{"compound": "Ti2Pt3", "space_group": "Cmcm", "method": "PET-MAD-S 1.6 (machine-learned potential)", "wavenumber of the lowest-lying optical phonon at the Brillouin zone centre (negative if imaginary) [cm^-1]": 56.24}
{"compound": "ordered AlP₀.₅As₀.₅", "space_group": "Pca2₁", "method": "DFT-PBEsol", "wavenumber of the lowest-lying optical phonon at the Brillouin zone centre (negative if imaginary) [cm^-1]": 90.43}
{"compound": "PtBa₆S₅", "space_group": "C2/m", "method": "PET-OMAD-S (machine-learned potential)", "wavenumber of the lowest-lying optical phonon at the Brillouin zone centre (negative if imaginary) [cm^-1]": 55.92}
{"compound": "VPtB", "space_group": "Cmcm", "method": "DFT-PBEsol", "wavenumber of the lowest-lying optical phonon at the Brillouin zone centre (negative if imaginary) [cm^-1]": 93.59}
{"compound": "ordered CdSe₀.₂Te₀.₈", "space_group": "I-4m2", "method": "DFT-PBEsol", "wavenumber of the lowest-lying optical phonon at the Brillouin zone centre (negative if imaginary) [cm^-1]": 32.25}
{"compound": "TaNb3Mo", "space_group": "P-1", "method": "DFT-PBEsol", "wavenumber of the lowest-lying optical phonon at the Brillouin zone centre (negative if imaginary) [cm^-1]": 113.1}
{"compound": "Ni₅Pt₂Fe₂", "space_group": "C2/m", "method": "DFT-PBEsol", "wavenumber of the lowest-lying optical phonon at the Brillouin zone centre (negative if imaginary) [cm^-1]": 69.96}
{"compound": "AlZn₂Ba₂", "space_group": "C2/m", "method": "MACE-MPA-0 (machine-learned potential)", "wavenumber of the lowest-lying optical phonon at the Brillouin zone centre (negative if imaginary) [cm^-1]": 40.15}
{"compound": "Al5As2Sb3", "space_group": "Cm", "method": "PET-OMat-S (machine-learned potential)", "wavenumber of the lowest-lying optical phonon at the Brillouin zone centre (negative if imaginary) [cm^-1]": 58.05}
{"compound": "SnPd₆La₂", "space_group": "P-3m1", "method": "DFT-PBEsol", "wavenumber of the lowest-lying optical phonon at the Brillouin zone centre (negative if imaginary) [cm^-1]": 75.24}
{"compound": "InAg₄Au", "space_group": "C2/m", "method": "DFT-PBEsol", "wavenumber of the lowest-lying optical phonon at the Brillouin zone centre (negative if imaginary) [cm^-1]": 67.71}
{"compound": "AlW₄Se₈", "space_group": "F-43m", "method": "PET-MAD-S 1.6 (machine-learned potential)", "wavenumber of the lowest-lying optical phonon at the Brillouin zone centre (negative if imaginary) [cm^-1]": 80.28}
{"compound": "NiMoNb₂", "space_group": "P4/mmm", "method": "DFT-PBEsol", "wavenumber of the lowest-lying optical phonon at the Brillouin zone centre (negative if imaginary) [cm^-1]": 123.9}
{"compound": "ZnAuYLa", "space_group": "P4mm", "method": "PET-MAD-S 1.6 (machine-learned potential)", "wavenumber of the lowest-lying optical phonon at the Brillouin zone centre (negative if imaginary) [cm^-1]": 65.70}
{"compound": "PdRhSrP₂", "space_group": "I-4m2", "method": "MACE-MPA-0 (machine-learned potential)", "wavenumber of the lowest-lying optical phonon at the Brillouin zone centre (negative if imaginary) [cm^-1]": 67.65}
{"compound": "NiCrSrP₂", "space_group": "I-4m2", "method": "DFT-r2SCAN", "wavenumber of the lowest-lying optical phonon at the Brillouin zone centre (negative if imaginary) [cm^-1]": 106.5}
{"compound": "SnZrTe₄", "space_group": "Cmc2₁", "method": "PET-MAD-S 1.6+D3(BJ) (machine-learned potential)", "wavenumber of the lowest-lying optical phonon at the Brillouin zone centre (negative if imaginary) [cm^-1]": 32.27}
{"compound": "ZrNiGe", "space_group": "P63mc", "method": "PET-OMat-S (machine-learned potential)", "wavenumber of the lowest-lying optical phonon at the Brillouin zone centre (negative if imaginary) [cm^-1]": 133.4}
{"compound": "Cs2AgAuCl2Br4", "space_group": "I4/mmm", "method": "PET-OMat-S+D3(BJ) (machine-learned potential)", "wavenumber of the lowest-lying optical phonon at the Brillouin zone centre (negative if imaginary) [cm^-1]": 15.73}
{"compound": "TiCoAl", "space_group": "Cmcm", "method": "EAM (force field)", "remark": "doubtful: it relaxed to a cell whose proportions differ from the given one's by over 8%", "wavenumber of the lowest-lying optical phonon at the Brillouin zone centre (negative if imaginary) [cm^-1]": 130.8}
{"compound": "In₂F₃", "space_group": "C2/m", "method": "DFT-PBEsol", "wavenumber of the lowest-lying optical phonon at the Brillouin zone centre (negative if imaginary) [cm^-1]": 44.19}
{"compound": "HfNb2IrO8", "space_group": "Cmmm", "method": "MACE-MPA-0 (machine-learned potential)", "wavenumber of the lowest-lying optical phonon at the Brillouin zone centre (negative if imaginary) [cm^-1]": 75.83}
{"compound": "InAl5As6", "space_group": "C2", "method": "PET-OMAD-S (machine-learned potential)", "wavenumber of the lowest-lying optical phonon at the Brillouin zone centre (negative if imaginary) [cm^-1]": 62.07}
{"compound": "TaSn2PtSe8", "space_group": "Pm", "method": "rVV10", "wavenumber of the lowest-lying optical phonon at the Brillouin zone centre (negative if imaginary) [cm^-1]": -62.84}
{"compound": "CsK2Br3", "space_group": "Immm", "method": "DFT-PBEsol", "wavenumber of the lowest-lying optical phonon at the Brillouin zone centre (negative if imaginary) [cm^-1]": 41.75}
{"compound": "Na2Tl3Br5", "space_group": "C2/m", "method": "PET-OMat-S (machine-learned potential)", "wavenumber of the lowest-lying optical phonon at the Brillouin zone centre (negative if imaginary) [cm^-1]": 26.87}
{"compound": "Mg2Cd3Se2Te3", "space_group": "I-4m2", "method": "PET-OMat-S+D3(BJ) (machine-learned potential)", "wavenumber of the lowest-lying optical phonon at the Brillouin zone centre (negative if imaginary) [cm^-1]": 29.61}
{"compound": "GaInSe₃", "space_group": "C2/m", "method": "rVV10", "wavenumber of the lowest-lying optical phonon at the Brillouin zone centre (negative if imaginary) [cm^-1]": 35.05}
{"compound": "Mg3Y3CuZn2", "space_group": "P-62m", "method": "PET-OMat-S (machine-learned potential)", "wavenumber of the lowest-lying optical phonon at the Brillouin zone centre (negative if imaginary) [cm^-1]": 81.53}
{"compound": "AlIn₂N₂As", "space_group": "Imm2", "method": "SevenNet-0 (machine-learned potential)", "wavenumber of the lowest-lying optical phonon at the Brillouin zone centre (negative if imaginary) [cm^-1]": 76.70}
{"compound": "ScSbTe3", "space_group": "Pnma", "method": "PET-OMat-S (machine-learned potential)", "wavenumber of the lowest-lying optical phonon at the Brillouin zone centre (negative if imaginary) [cm^-1]": 21.00}
{"compound": "In₆TiSc₅", "space_group": "Immm", "method": "DFT-PBEsol", "wavenumber of the lowest-lying optical phonon at the Brillouin zone centre (negative if imaginary) [cm^-1]": 73.63}